Q: What does optB88-vdW give for rhombohedral PbGe4 [R3m] (remark: doubtful: it includes the strain energy of another functional's geometry)?
A: The formation energy per atom is 0.2 eV/atom.

Task: estimate the hybrid DFT (HSE06) result for orthorhombic BaSc2S2Se2 [Cccm].
Answer: calculated VBM–CBM gap 3.3 eV